| Formula | Symmetry | System | Method | Remark | Nuclear quadrupole coupling constant C_Q of ⁷³Ge [MHz] | Atomic spin population (Voronoi partitioning) [electrons] |
|---|---|---|---|---|---|---|
| alpha-quartz silica | P3221 | Na-Ge pair (Na_i–Ge_Si), charge 0, spin 1/2, about C1 symmetry, nucleus: Ge with 4 O at 1.82 to 1.91 Å, part of the defect and with the most spin | PBEsol on HSE06 geometries | this charge is never the stable one | -40.4 | 0.471 |
| quartz-type germanium dioxide | - | Y-Si pair (Y_Ge–Si_Ge), charge 0, spin 1/2, about C1 symmetry, nucleus: Ge with 4 O at 1.73 to 1.74 Å, 4.42 Å from the atom with the most spin | DD-PBE0 on HSE06 geometries | a lower, rearranged state exists | 8.31 | 0.000 |
| alpha-Al2O3 | R-3c | Cl on O's site next to Ge on Al's site, charge -1, spin 1/2, about C1 symmetry, nucleus: Ge with 3 O at 2.01 to 2.10 Å and 1 Cl at 2.65 Å, part of the defect and with the most spin | DD-PBE0 on HSE06 geometries | - | 159 | 0.546 |
| wurtzite aluminum nitride | - | Zn-Ge pair (Zn_Al–Ge_Al), charge +1, spin 1/2, about C1 symmetry, nucleus: Ge with 4 N at 1.83 to 1.88 Å, part of the defect, 3.76 Å from the atom with the most spin | PBEsol on HSE06 geometries | - | 12.8 | 0.000 |